DFT results

## KNa5O3 (space group P3m1)
DFT-HSE06 results
computed energy gap: 2.75 eV

## Mn3Ni2Sb2 (space group P-4m2)
DFT-r2SCAN results
computed energy gap: 0.00 eV

## K2PdI2Br4 (space group C2/m)
DFT-HSE06 results
computed energy gap: 0.94 eV

## indium oxyhydroxide (space group P2_13)
r²SCAN+rVV10 results
computed energy gap: 2.41 eV
measured: InO(OH) (phase not stated): band gap = 3.7 eV